Calculated properties

Task: estimate the harmonic transition-state theory on r²SCAN+rVV10//rev-vdW-DF2 result for the reaction Si3H8* → SiH3SiH2SiH2* + H* on Si-terminated C54-TiSi2(111) precovered with 4.4 CH3CH(CH3)O per nm² (1.36 nm² cell) (remark: the same calculation in rev-vdW-DF2 missed its lab check on clean surfaces' barriers; the layer has a lower arrangement that the search missed; the saddle has no imaginary mode on a rigid slab; the surface itself rearranges; counts from the reactant's rearranged layer; the top may be too high, as its layer is in a higher form than the reactant's; the search may have missed a lower arrangement of the layer; the barrier may be too low, as DFT didn't follow the whole path).
Answer: log10 γ (reaction probability per gas-phase collision with the surface, no blocking by the layer, 300 °C) -20.1

Q: What does r²SCAN+rVV10 give for the band of the O-H stretch of OH bonded to two Zr (one mode per cell) at the reacting site after the step O-H* + HfCl4 → O-HfCl3* + HCl on hydroxyl-covered monoclinic ZrO$_2$($\bar{1}$11) with 4.5 bridged OH groups per nm² (1.3 nm² per periodic cell) (remark: not checked against measurements; the product may have lower forms)?
A: The IR intensity per cell with the field normal to the surface is 22 km/mol.

Task: estimate the rev-vdW-DF2 result for the reaction HI* → H* + I* on Ir(111) precovered with 7.8 CO per nm² (1.03 nm² cell) (remark: the layer rearranges into a higher form than its reference, and a lower one may exist; the saddle is mainly another motion than the bond's breaking).
Answer: d$_{TS}$(I-H), breaking bond 1.69 Å, magnitude of the imaginary frequency at the transition state in the rigid-slab approximation 392 cm-1, net Bader charge on the adsorbate in the activated complex 0.35 e and zero-point vibrational energy correction to the forward reaction barrier -0.02 eV

Q: What does r2SCAN meta-GGA give for Ni hopping between interstitial positions in cubic boron monoarsenide (path: the lowest for long-range travel, charge 0) (remark: not checked against measurements)?
A: The lowest principal value of the elastic dipole difference, saddle point minus orientation-averaged ground state (positive = expansive) is 0.1 eV, the second-largest eigenvalue of the migration dipole tensor P$_{sad}$ − ⟨P$_{gs}$⟩, ground state averaged over its orientations, positive sign for dilation is 1.0 eV and the max. principal value of the migration dipole tensor, transition state minus orientational average of the ground state (> 0 for expansion) is 1.9 eV.

Q: What does CCSD(T)//ωB97X-D3(BJ) give for the gas-phase dissociative electron attachment e⁻ + SnCl2(NEtMe) → SnCl(NEtMe) + Cl⁻ (remark: not checked against measurements)?
A: The thermodynamic threshold (T = 0 K) is -1.42 eV.

Task: estimate the binary-encounter-Bethe (BEB) theory on G0W0 levels//ωB97X-D3(BJ) result for gaseous BH(OtBu) (name: (tert-butoxo)hydridoboron) (remark: not checked against measurements).
Answer: electron-impact TICS at 8 eV 0.0393 Å², electron-impact TICS at 10 eV 0.304 Å², electron-impact TICS at 12 eV 0.568 Å², electron-impact TICS at 15 eV 1.73 Å², electron-impact TICS at 20 eV 5.07 Å² and electron-impact TICS at 30 eV 10.1 Å²

Q: What does r2SCAN meta-GGA give for heavily doped ZnTe (F-43m) with 3.12% substitution of Zn by Na ([Na] = 5.6×10²⁰ cm⁻³) (ordered doping with neutral centers, lattice parameters constrained to undoped r2SCAN+rVV10 values, excluding spin-orbit coupling) (remark: not checked against measurements)?
A: The zone-folding-corrected Fermi velocity ratio v$_F$(doped)/v$_F$(undoped band) is 0.91, the Bloch spectral weight of the unfolded band at the Fermi level E$_F$ is 88 %, the fraction of the band's weight on sodium at the Fermi surface is 0.2 % and the band weight on replaced host atom (undoped, at FS) is 0.5 %.

Q: What does r²SCAN ΔSCF give for P substituting for N in aluminium nitride (charge +4, atom: Al with 4 N at 1.83 to 2.01 Å, 2 Al at 2.55 to 2.56 Å and 1 P at 2.57 Å, 2.6 Å from the defect) (remark: such values missed their lab check, which had only other elements; metastable, as the same atoms form a lower defect; an unsure alignment)?
A: The binding-energy shift of the Al 2p photoemission peak from its position in the defect-free material is 2.12 eV and the initial-state component of the aluminum 2p XPS chemical shift, referenced to the defect-free host is 2.17 eV.